DFT results

## Y$_2$Ge (P31m, No. 157), neutral Ge-site vacancy (site 2 of 2), 27-atom cell, Y-rich
PET-OMat-S (machine-learned potential) results
E$_{form}$: 0.96 eV

## GeCu$_2$O$_4$ (C2/c, No. 15), Cr substitutional on Ge, 1 in 4
LDA+U results
total spin magnetic moment of the cell: 1.998 Bohr magnetons
maximum local spin moment: 1.859 Bohr magnetons